DFT (r2SCAN) predicts that an O atom (neighbours Ga at 1.81 Å (which has 4 O), Ga at 1.86 Å (4 O), In at 2.15 Å (6 O); 3.2 Å from the defect) at an O vacancy holding one H (charge +1; as H on metal; the missing O was bonded to 1 In and 2 Ga; nearest metals Ga at 1.7 Å, In at 2.2 Å, Ga at 2.8 Å, In at 3.4 Å and Ga at 3.6 Å) in amorphous InGaO_x (In/Ga = 1/1) (remark: not checked against measurements; a learned potential made the glass; includes a lasting rearrangement of the glass; without the cell's charged background, about 0.2 eV higher per unit of positive charge; with the core hole its sign may differ) has an initial-state O 1s binding-energy shift (relative to its element's mean in the defect-free film) of 0.36 eV and an initial-state O 1s binding-energy shift (relative to the same atom without the defect) of 0.56 eV.
DFT (r2SCAN) gives an O atom (bonded to 1 In, 1 Ga and 2 Zn; 3.25 Å from the defect) at an O vacancy (charge +2; the missing O was bonded to 1 In and 2 Zn; nearest metals In at 2.2 Å, Zn at 2.4 Å, Zn at 2.5 Å, Ga at 2.7 Å and Ga at 2.8 Å) in amorphous InGaZnO4 (remark: not checked against measurements; a learned potential made the glass; without the cell's charged background, about 0.2 eV higher per unit of positive charge; with the core hole its sign may differ) an initial-state O 1s binding-energy shift (relative to its element's mean in the defect-free film) of 0.91 eV and an initial-state O 1s binding-energy shift (relative to the same atom without the defect) of 0.37 eV.